DFT results

[r2SCAN] orthorhombic Ca4Ni3Cu (Pmm2, orthorhombic): elastic stiffness constant C11 = 85.0 GPa, elastic stiffness constant C12 = 27.0 GPa, elastic stiffness constant C13 = 35.6 GPa, elastic stiffness constant C22 = 69.8 GPa, elastic stiffness constant C23 = 33.5 GPa, elastic stiffness constant C33 = 57.6 GPa